Task: estimate the rev-vdW-DF2 result for the band of the Si-O stretch of OH bonded to Si (mixed with the bend of OH bonded to Si; motion of the slab's own bonds; the lower in wavenumber of 2 such; 2 modes per cell) at the reacting site before the step B-O-H* + HfCl4 → B-O-HfCl3* + HCl (earlier: BCl3 binds at O-H and loses Cl as HCl, then H2O replaces the grafted group's Cl with OH, releasing HCl (twice)) on α-cristobalite SiO2(101) with a single-silanol density of 4.9 nm⁻² (cell area 1.6 nm²) (remark: such values missed their lab check in r2SCAN+rVV10).
Answer: intensity-weighted average harmonic wavenumber 883 1/cm